## BaBr<sub>3</sub>Rb(100) surface (Pmmn), 12.2 Å thick layer
PBEsol results
calculated band-gap energy: 4.01 eV

## Al<sub>8</sub>FeOs<sub>2</sub>Ru (Pm)
PBEsol results
calculated band-gap energy: 0.00 eV

## Ni<sub>3</sub>Sb<sub>2</sub>Sn<sub>2</sub> (Cm)
HSE06 results
calculated band-gap energy: 0.00 eV

## GeO<sub>6</sub>SnTa<sub>2</sub> (C2)
mBEEF results
calculated band-gap energy: 0.00 eV

## Se<sub>6</sub>Ti<sub>2</sub>Zr (C2/m), 2D slab, layer count 1
vdW-DF3-opt1 results
calculated band-gap energy: 0.00 eV

## Ag<sub>3</sub>Mg, film, in (0001) orientation,, thickness ~7 Å, Zn replacing the outermost Ag atoms
BLYP results
calculated band-gap energy: 0.00 eV

## FrNa<sub>2</sub>P (Pmmn)
HSE12s results
calculated band-gap energy: 0.58 eV

## BrCsO<sub>3</sub> (R3m)
LDA results
calculated band-gap energy: 4.37 eV

## Al<sub>2</sub>CeIn<sub>6</sub>Pd<sub>2</sub> (C2/m)
rVV10 results
calculated band-gap energy: 0.00 eV

## AlCu<sub>2</sub>Ta(110) surface (P4/mmm), 6.1 Å thick layer
HSE06 results
calculated band-gap energy: 0.00 eV

## CoNi<sub>2</sub>Sn<sub>4</sub>(001) surface (C2/m), 10.0 Å thick layer
PBEsol results
calculated band-gap energy: 0.00 eV

## Sr2Au3Ga (Pmm2)
HSE06 results
calculated band-gap energy: 0.00 eV

## RuPt3, (110) film, about 10 Å thick ({100} on the underlying cubic axes), with Au for the outermost Pt
HSE06 results
calculated band-gap energy: 0.00 eV

## BGa<sub>2</sub>P<sub>3</sub>(11-20) surface (P3m1), 5.4 Å thick layer
HISS results
calculated band-gap energy: 0.77 eV

## Mg<sub>5</sub>Zn<sub>4</sub>(100) surface (I4/mmm), 8.7 Å thick layer
LDA results
calculated band-gap energy: 0.00 eV

## SrPdP (P-6m2), (11-20) surface, 10.2 Å film
MS-PBEl results
calculated band-gap energy: 0.00 eV

## AsCuO<sub>4</sub>Pb (P-1)
HISS+SOC results
calculated band-gap energy: 3.72 eV

## BaBiCl<sub>3</sub>I<sub>3</sub>Li (P1)
PBEsol results
calculated band-gap energy: 2.56 eV

## F<sub>2</sub>IKO<sub>2</sub>(100) surface (Pca2<sub>1</sub>), 12.4 Å thick layer
vdW-DF results
calculated band-gap energy: 4.26 eV

## Au<sub>4</sub>C<sub>6</sub>S<sub>3</sub>Se<sub>3</sub> (P1)
B3LYP results
calculated band-gap energy: 0.88 eV

## ordered Sr<sub>0.75</sub>Ca<sub>0.25</sub>S(110) surface (P4/mmm), 5.9 Å thick layer
HSE06 results
calculated band-gap energy: 3.77 eV

## Ag3MnF7 (Cm), (010) surface, 3.5 Å film
HSE03 results
calculated band-gap energy: 2.88 eV

## CoPd<sub>2</sub>(001) surface (I4/mmm), 16.6 Å thick layer
HSE06 results
calculated band-gap energy: 0.00 eV

## Fe<sub>2</sub>Na<sub>2</sub>OSe<sub>2</sub>(100) surface (I4/mmm), 4.0 Å thick layer
HSE06 results
remark: doubtful
calculated band-gap energy: 1.74 eV